Calculated properties

## monoclinic hafnium oxide, complex formed by Y substituting for Hf and N substituting for O (Y_Hf–N_O), charge +3, spin 1/2, on the O site with 3 Hf at a mean 2.08 Å, about C1 symmetry, nucleus: N with 2 O at 1.34 to 1.36 Å, 2 Hf at 2.47 to 2.58 Å and 1 Y at 2.95 Å, part of the defect and with the most spin
r2SCAN on HSE06 geometries results
quadrupole coupling eQVzz/h of ¹⁴N: 4.95 MHz
net spin on the atom (in its Voronoi cell): 0.647 electrons

## tantalum nitride (TaN) [P-62m], Bi impurity, chemical-potential range limited by precipitation of the pure elements or by vacancies forming spontaneously, without other compounds as competing phases
r2SCAN results
remark: this method missed its lab check; may not be converged with the cell's size; this route is in doubt
equilibrium activation energy of diffusion by Ta vacancies, from its most stable site (Ta-rich): 7.65 eV
equilibrium activation energy of diffusion by Ta vacancies, from its most stable site (N-rich): 4.95 eV

## ceria (CeO2), Pd at an interstitial site (Pd_i)
HSE06 results
remark: a lower state may be missing; less sure for a partly filled d or f shell; r2SCAN misplaces the host's 4f levels; the host's gap may be too narrow; this method missed its lab check
transition level above valence band (+4/+2): 1.30 eV
transition level below conduction band (+4/+2): 2.33 eV
transition level above valence band (+2/+1): 2.39 eV
transition level below conduction band (+2/+1): 1.24 eV
transition level above valence band (+1/0): 2.86 eV
transition level below conduction band (+1/0): 0.77 eV

## normal spinel magnesium aluminate, Sr substituting for Al (Sr_Al)
r2SCAN results
unpaired electrons (charge 0): 1
unpaired electrons (charge -1): 0.0

## non-crystalline In–Ga–Zn oxide with [In]:[Ga]:[Zn] = 1:4:1, Ga atom (bonded to 5 O; 3.70 Å from the defect) at interstitial H (charge +1; as a hydroxyl; nearest metals Ga at 2.4 Å, Zn at 2.5 Å, Ga at 3.1 Å, Ga at 3.2 Å and Ga at 3.3 Å)
HSE06 on r2SCAN geometries results
remark: such values missed their lab check; a learned potential made the glass; includes a lasting rearrangement of the glass
quadrupole coupling C_Q of ⁷¹Ga: -7.4 MHz

## gaseous IrCp(CO), name: carbonyl(cyclopentadienyl)iridium
binary-encounter-Bethe (BEB) theory on G0W0 levels//ωB97X-D3(BJ) results
remark: not checked against measurements; a ground state's spin is unsure
total electron-impact ionization cross section at 50 eV: 21.3 Å²
total electron-impact ionization cross section at 70 eV: 22.3 Å²
total electron-impact ionization cross section at 100 eV: 21.7 Å²
total electron-impact ionization cross section at 200 eV: 17.3 Å²
total electron-impact ionization cross section at 500 eV: 10.3 Å²
total electron-impact ionization cross section at 1000 eV: 6.24 Å²

## amorphous Ga-Zn-O with Ga:Zn = 1:1, Ga atom (with a share of the trapped electrons; neighbours O at 1.86, 1.91 and 1.91 Å; nearest metal Zn at 2.57 Å; 1.55 Å from the defect) at an O vacancy (charge 0; the missing O was bonded to 1 Ga and 2 Zn; nearest metals Ga at 1.5 Å, Zn at 1.6 Å, Zn at 1.7 Å, Zn at 3.5 Å and Zn at 3.6 Å)
LAK on r2SCAN geometries results
remark: such values missed their lab check; a learned potential made the glass
quadrupole coupling C_Q of ⁷¹Ga: -22.6 MHz
field-gradient asymmetry η: 0.47

## bilayer of GaSe-type In2SSe (S-In-In-Se from the bottom) in AbbA BaaB stacking, stacking listed bottom to top, anions in uppercase
HSE06-D3(BJ) on r2SCAN+rVV10 geometries results
remark: not checked against measurements
electrostatic potential step (vacuum above minus below): 328.8 mV

## amorphous Ga-Zn-O with Ga:Zn = 2:1, Ga atom (neighbours O at 1.83, 1.86 and 1.90 Å; H at 1.58 Å; nearest metal Ga at 3.10 Å; 1.58 Å from the defect) at an O vacancy holding two H (charge +2; as one H on metal and a hydroxyl; the missing O was bonded to 2 Ga and 2 Zn; nearest metals Ga at 1.7 Å, Ga at 2.3 Å, Zn at 2.4 Å, Zn at 2.5 Å and Ga at 3.5 Å)
LAK ΔSCF on r2SCAN geometries results
remark: not checked against measurements; a learned potential made the glass; without the cell's charged background, about 0.2 eV higher per unit of positive charge
core-level Ga 2p binding-energy shift (relative to its element's mean in the defect-free film): 0.21 eV

## amorphous In-Zn-O with In:Zn = 2:1, Zn atom (bonded to 4 O; 3.77 Å from the defect) at an O vacancy holding one H (charge +1; as H on metal; the missing O was bonded to 4 In; nearest metals In at 2.1 Å, In at 2.2 Å, In at 2.4 Å, In at 2.8 Å and Zn at 3.7 Å)
r2SCAN results
remark: such values missed their lab check; a learned potential made the glass; the structure isn't a minimum in HSE06
quadrupole coupling C_Q of ⁶⁷Zn: 18.1 MHz
field-gradient asymmetry η: 0.30

## molybdenum monocarbide (MoC) [P-6m2], diffusion of interstitial Ti
optB86b-vdW on r2SCAN geometries results
remark: not checked against measurements
migration barrier (within the (001) plane): 2.02 eV
migration barrier (in all three dimensions): 2.70 eV
solution energy at the highest saddle (against bulk Ti): 8.97 eV
energy of the true interstitial above the lowest form, where it takes a host atom's site: 0.00 eV
migration barrier as a true interstitial, never resting on a host atom's site: 2.02 eV

## one excess Ag atom in hydrogenated a-SiCN at 39 at.% H, ground-state site in each structural model, averaged over models
r2SCAN+rVV10 on r2SCAN geometries results
remark: not checked against measurements; the glass is a bond-switching model; charge or spin leaves the guest in some cells; inside a band
transition level above valence band (+2/+1): -0.49 eV

## non-crystalline In–Ga–Zn oxide with [In]:[Ga]:[Zn] = 5:1:6, In atom (neighbours O at 2.13, 2.14, 2.16, 2.19, 2.31 and 2.35 Å; nearest metal Zn at 3.00 Å; 5.01 Å from the defect) at an O vacancy holding one H (charge 0; as H on metal; the missing O was bonded to 2 In and 2 Zn; nearest metals In at 1.7 Å, In at 2.1 Å, Zn at 2.5 Å, Zn at 2.7 Å and Zn at 2.9 Å)
LAK on r2SCAN geometries results
remark: a learned potential made the glass; it may ionize in a larger cell; this form is never the stable one in HSE06
net s spin on the atom (in its PAW sphere): 0.001 electrons
net p spin on the atom (in its PAW sphere): 0.001 electrons
net d spin on the atom (in its PAW sphere): 0.000 electrons

## 4H-SiC [P63mc], F on C's site next to vanadium (V, which isn't a vacancy) on Si's site, 4H polytype, charge 0, spin 1, on the hexagonal site of Si and the quasi-cubic site of C, about Cs symmetry, nucleus: V with 1 F at 1.95 Å and 3 C at 1.99 to 2.01 Å, part of the defect and with the most spin
PBEsol on HSE06 geometries results
net spin on the atom (in its Voronoi cell): 1.677 electrons

## Al-terminated RuAl(100) slab with H substituted at one Al site 5.8 Å below the surface, H against the vacancy wall, formation of the vacancy counted
r2SCAN+rVV10 on rescaled rev-vdW-DF2 geometries results
remark: the same calculation in rev-vdW-DF2 missed its lab check on pure metals
substitution energy (H taken from gaseous ½ H2, Al returned to solid Al): 4.25 eV

## reaction HI* → H* + I* on Ru(0001) precovered with 3.1 Me-amd per nm², 1.59 nm² cell, Me-amd: N,N'-dimethylacetamidinate
harmonic transition-state theory on r2SCAN+rVV10//rev-vdW-DF2 results
remark: the same calculation in rev-vdW-DF2 missed its lab check on clean surfaces' barriers; any barrier to entering the layer is left out; the saddle is mainly another motion than the bond's breaking
log10 of the reaction probability per collision from the gas (300 °C, if the layer doesn't block it): -0.3